Computed values

## bare Ir(111), ordered monolayer of the phosphonic acid C12H24F3O3P (R-PO(OH)2 → RPO3H* + ½ H2, R = 12,12,12-trifluorododecyl), 4.49 molecules per nm², 2 per cell
optB88-vdW on rev-vdW-DF2 geometries results
remark: not checked against measurements; noisy by about 0.05 eV
work function of the uncoated surface: 5.77 eV

## Al₃Ir in No. 194, unsupported nanowire of diameter 0.82 nm with its axis along [0001], made, 27 atoms/cell, cell formula Al₂₀Ir₇
r²SCAN results
remark: this method missed its lab check on elements' work functions; partly reconstructed from the ideal cut
work function: 4.36 eV

## clean (101̄0) facet of GaN, ordered monolayer of the amine C18H39N (R-NH2 → RNH2*, R = octadecyl)
r2SCAN+rVV10 on rev-vdW-DF2 geometries results
remark: this kind of calculation missed its lab check; at one density or more, protons moved, so the layer isn't quite the equation's product
packing density with the lowest energy per molecule (out of 2.43, 3.04 and 4.06): 3.04 molecules/nm²

## non-crystalline In–Ga–Zn oxide with [In]:[Ga]:[Zn] = 3:1:2, O atom (bonded to 2 In and 1 Ga; 2.58 Å from the defect) at an O vacancy with one H 4.4 Å away (charge -1; as H on metal; the missing O was bonded to 3 In; the metals nearest to the vacant site are In at 1.5 Å, In at 2.2 Å, Ga at 2.5 Å, In at 2.7 Å and In at 3.5 Å)
HSE06 on r2SCAN geometries results
remark: such values missed their lab check; a learned potential made the glass; it may ionize in a larger cell; metals trap two of the electrons, and in HSE06 such forms are almost never as stable as charge +1; includes a lasting rearrangement of the glass
quadrupole coupling C_Q of ¹⁷O: 6.47 MHz